Calculated properties

Calculations on KRb2Cu3As2 [R-3m] with PBEsol yield an elastic constant C33 of 48.71 GPa, an elastic constant C44 of 11.15 GPa, a largest normal-mode wavenumber at the simulation cell's Brillouin-zone center of 291.0 cm^-1, a ν_VRH of 0.343, a v_L (polycrystal) of 2.872 km s⁻¹ and an aggregate shear-wave velocity V_S of 1.405 km s⁻¹.